When MnCaF5 [C2/c, No. 15] is calculated with DFT-r2SCAN, the volumetric mass density is 3.12 g cm⁻³, the energy above the convex hull of competing phases is 2 meV per atom and the cohesive energy (E_coh) is 4.83 eV per atom.
When Na2BrCl [R-3m, No. 166] is calculated with DFT-PBE, the volumetric mass density is 2.65 g cm⁻³, the energy above the convex hull of competing phases is 6 meV per atom and the cohesive energy (E_coh) is 2.95 eV per atom.
When CeSF [P4/nmm, No. 129] is calculated with DFT-PBE, the volumetric mass density is 5.73 g cm⁻³, the energy above the convex hull of competing phases is -27 meV per atom, the cohesive energy (E_coh) is 5.79 eV per atom and the N(EF) is 0.93 per eV per atom. When it is measured, the density is 5.678 g/cm³ (tetragonal PbFCl type, X-ray density).
When VFe2O5 [P-1, No. 2] is calculated with r2SCAN+rVV10, the volumetric mass density is 4.99 g cm⁻³, the energy above the convex hull of competing phases is 31 meV per atom, the cohesive energy (E_coh) is 5.69 eV per atom and the N(EF) is 0.16 per eV per atom.
We ran r2SCAN+rVV10 on TaAuN2 [R-3m, No. 166] and found that its volumetric mass density is 12.72 g cm⁻³, its energy above the convex hull of competing phases is 247 meV per atom and its cohesive energy (E_coh) is 6.03 eV per atom.
When V3BaS6I2 [P321, No. 150] is calculated with DFT-r2SCAN, the volumetric mass density is 3.44 g cm⁻³, the energy above the convex hull of competing phases is 40 meV per atom and the cohesive energy (E_coh) is 4.29 eV per atom.
We ran r2SCAN+rVV10 on MnLiP [P4/nmm, No. 129] and found that its volumetric mass density is 3.18 g cm⁻³, its energy above the convex hull of competing phases is -78 meV per atom and its cohesive energy (E_coh) is 3.63 eV per atom. Experimentally, it has a density of 3.05 g/cm³ (MnLiP type, measured density).
We ran DFT-r2SCAN on ThSO8Se [I-4m2, No. 119] and found that its volumetric mass density is 4.86 g cm⁻³ and its cohesive energy (E_coh) is 5.02 eV per atom.
When Fe2HgOF5 [I-4m2, No. 119] is calculated with r2SCAN+U, the volumetric mass density is 4.95 g cm⁻³.
When cubic perovskite NiAgF3 is calculated with DFT-r2SCAN, the volumetric mass density is 6.08 g cm⁻³, the energy above the convex hull of competing phases is 23 meV per atom and the cohesive energy (E_coh) is 3.84 eV per atom.
We ran r2SCAN+U on CrFe2CoO6 [R32, No. 155] and found that its volumetric mass density is 5.47 g cm⁻³ and its energy above the convex hull of competing phases is 53 meV per atom.
We ran DFT-r2SCAN on FeTl3Cl5 [I4/mcm, No. 140] and found that its volumetric mass density is 5.49 g cm⁻³, its energy above the convex hull of competing phases is 11 meV per atom and its cohesive energy (E_coh) is 3.09 eV per atom.